DFT-r2SCAN gives a Sr dopant on a Hf site in hafnium zirconium oxide (HfZrO$_4$) [No. 7] (polar orthorhombic phase, alternating Hf/Zr (001) layers, charge state 0) a Bader charge on a single O atom at 4.7 Å from the defect centre of -1.37 e.

PBEsol on HSE06 geometries gives the complex formed by the O vacancy and a W dopant on a Hf site in baddeleyite-type HfO$_2$ (charge 0, spin 1, on the O site with 4 Hf at a mean 2.20 Å, about C1 symmetry, nucleus: Hf with 6 O at 2.01 to 2.27 Å, 3.32 Å from the atom with the most spin) a local spin population from Voronoi analysis of -0.004 electrons.

LAK on r2SCAN geometries gives a Ga atom (bonded to 4 O at 1.80 to 1.88 Å) in non-crystalline In–Ga–Zn oxide with [In]:[Ga]:[Zn] = 1:3:6 (defect-free quenched configuration #7) (remark: such values missed their lab check; a learned potential made the glass) a gallium-71 quadrupolar coupling C_Q of -14.5 MHz.

LAK on r2SCAN geometries gives an O atom (bonded to 3 Ga; 2.85 Å from the defect) at interstitial H (charge -1; as a hydroxyl; nearest metals Ga at 2.4 Å, Ga at 2.6 Å, Ga at 2.6 Å, Ga at 2.7 Å and Ga at 2.8 Å) in glassy Ga$_2$O$_3$ (remark: such values missed their lab check; a learned potential made the glass; metals trap two of the electrons; includes a lasting rearrangement of the glass) a NQCC C_Q for ¹⁷O of 4.84 MHz.

DFT-r2SCAN gives the complex formed by interstitial F and a substitutional As impurity in Ge-I (at the measured lattice, charge 0, C3v symmetry, atom: the defect's F, with 4 Ge as neighbours) (remark: the cell may be too small) an on-site force constant along the stiffest axis (all other atoms fixed) of 6.74 eV/Å², an intermediate principal value of the onsite force-constant tensor Φ$_{ii}$ (all other atoms clamped) of 3.58 eV/Å² and an on-site IFC (softest axis, other atoms fixed) of 3.54 eV/Å².

rev-vdW-DF2 predicts that NH$_2$NH adsorbed on Mo(321) with an Br precoverage of 6.3 nm⁻² (lateral cell area: 1.11 nm²) has a minimum bond length from adsorbed-species nitrogen to surface molybdenum of 2.12 Å, a N–H bond distance in the adsorbate of 1.03 Å and a length of the N–N bond in the adsorbed state of 1.45 Å.

ωB97M-V//r2SCAN+rVV10 gives the ligand transfer O* + SiF4 → O-SiF3* + F*, which hands F to a top Y atom (originally bonded to 5 O) on pristine bixbyite Y$_2$O$_3$(111) surface (A = 1.94 nm² per surface cell) (remark: not checked against measurements; the ligand ends on another atom) a reaction energy ΔE$_r$ from the isolated reactants to the product of -2.94 eV.

ωB97M-V/SMD//B3LYP-D4 predicts that the aqueous cleavage of the Si-O bond of Si(NH2)(OH)2-OSiH3 (a cluster model of silicon oxynitride) by HO2⁻ (keeping its O-O bond) (3 additional explicit water molecules, 1 M etchant, associative mechanism) (remark: this method missed its lab check; the change with temperature is unreliable) has a Gibbs energy of activation at 80 °C taken as the largest increase from the reactants or any preceding minimum of 52.1 kJ/mol and a log₁₀(k$_{TST}$/s⁻¹) per bond (80 °C, [etchant] = 1 M) of 5.2.

DFT-r2SCAN predicts that vacancy-assisted Li migration in titanium carbide (TiC) [No. 225] (substitutional on the Ti site, paired with V_Ti) (remark: not checked against measurements; a lower path may be missing; activation energies built on it missed their lab check) has a migration energy for three-dimensional diffusion of 5.24 eV and a highest saddle-point energy for solute jumps, relative to the most stable solute–vacancy pair of 4.71 eV.

DFT-PBEsol predicts that Na-substituted wurtzite Zn$_{0.67}$Mg$_{0.33}$O, 8.33% on cation sites, with 4.17% of O sites vacant to compensate (zero external stress, single Zn$_{28}$Mg$_{16}$Na$_4$O$_{46}$ SQS cell, concerted ferroelectric switching via layered hexagonal geometry) (remark: the same calculation in r2SCAN+rVV10 missed its lab check; real films switch at far lower fields) has an ideal coercive field from the steepest point of the switching energy profile, forward of 11.4 MV/cm and an intrinsic coercive field from the maximum slope of the switching path, backward of 11.0 MV/cm.

RPBE on rescaled r2SCAN geometries gives interstitial Cl in titanium aluminum nitride (TiAlN$_2$) [No. 141] (Cl kicks out one N and occupies its site, HCl and H$_2$ partial pressures of 1 bar each, neglecting compound formation) (remark: not checked against measurements; the small cell strains the interstitial, raising its energy) a log10 of the chlorine solubility (atoms per host atom) at 100 °C of -115.5, a log10 of the chlorine solubility (atoms per host atom) at 400 °C of -66.3 and a log10 of the chlorine solubility (atoms per host atom) at 800 °C of -43.4.

DFT-r2SCAN gives W on an interfacial Si site (coincidence interface, Si-terminated CoSi$_2$(111) / Ru(0001)) (on the Si site 1.0 Å from the interface, 1 solute atom per 0.86 nm², 7:13 surface cell match, 5.2° rotation, Ru strained by 2% and 2%) (remark: not checked against measurements; an idealized interface, with no sites tried inside the Ru) an energy of the segregated solute minus that of the solute on a substitutional site in bulk CoSi$_2$ of 1.10 eV.

LAK on r2SCAN geometries gives an O atom (bonded to 4 Zn at 1.97 to 2.04 Å) in a-InZnO (In:Zn = 1:5) (defect-free quenched configuration #4) (remark: such values missed their lab check; a learned potential made the glass) a NQCC C_Q for ¹⁷O of 3.06 MHz.

r2SCAN+rVV10 gives a metal–ferroelectric–metal stack (P4mm PbZr$_{0.5}$Ti$_{0.5}$O$_3$ (001) film, RuO$_2$ (101) electrodes with O termination, short-circuited) (11 cation planes thick, ending in (Zr,Ti)O2, ordered alloy, rutile RuO2 strained to fit the film, abrupt single-domain model) (remark: not checked against measurements; the electrode is strained by up to 5.5%; an electrode reconstructed; sensitive to spin) an electric displacement field at the center of the film of 63.0 μC/cm2.

HISS gives Al substituting for Hf near the a-HfO$_2$/a-Al$_2$O$_3$ interface (1.1 Å from interface 2 in a-HfO$_2$, coordinated by 6 O) (remark: one site in one model; a metastable level in HSE06; the same calculation in HSE06 missed its lab check) a (0/-1) charge transition level above the VBM of amorphous HfO$_2$ of 1.52 eV.

DD-PBE0 on HSE06 geometries gives F on O's site next to Hf on Al's site in alpha-Al2O3 [R-3c] (charge -1, spin 1/2, about C1 symmetry, nucleus: Hf with 5 O at 2.05 to 2.37 Å and 1 F at 2.11 Å, part of the defect and with the most spin) (remark: hardly checked against measurements for such a metal; the orbital term is left out, and may be large; the isotropic part lacks core polarization) an isotropic hyperfine coupling constant of ¹⁷⁷Hf of 12.5 MHz and a dipolar ¹⁷⁷Hf hyperfine coupling constant T (A∥ = a$_{iso}$ + 2T) of -17.7 MHz.